Computed values

Calculations on Fe on Dy's site in Dy2O3 [Ia-3] (on the 8a site with 6 O neighbours at a mean 2.28 Å) with DD-RSH-CAM (remark: this charge state isn't settled) yield a dNN(Fe–O) at q = +3 of 1.90 Å, a magnitude of the Fe displacement from its lattice site for defect charge +3 of 0.46 Å, a dNN(Fe–O) at q = +1 of 1.97 Å, a magnitude of the Fe displacement from its lattice site for defect charge +1 of 0.16 Å, a dNN(Fe–O) at q = 0 of 2.10 Å and a magnitude of the Fe displacement from its lattice site for defect charge 0 of 0.00 Å. With DD-RSH-CAM, we obtain for Fe on Ti's site in rhombohedral BaTiO3 [R3m] a dNN(Fe–O) at q = -2 of 2.11 Å and a magnitude of the Fe displacement from its lattice site for defect charge -2 of 0.14 Å. Calculations on a Fe-for-Sn substitution in inverse spinel zinc orthostannate [P4122] with DD-RSH-CAM (remark: this charge state isn't settled) yield a dNN(Fe–O) at q = -1 of 1.96 Å and a magnitude of the Fe displacement from its lattice site for defect charge -1 of 0.04 Å. Calculations on an interstitial Fe atom in rhombohedral perovskite lanthanum aluminate with r2SCAN meta-GGA yield a dNN(Fe–O) at q = +3 of 1.80 Å, a dNN(Fe–O) at q = +2 of 1.84 Å, a dNN(Fe–O) at q = +1 of 1.91 Å and a dNN(Fe–O) at q = 0 of 1.97 Å.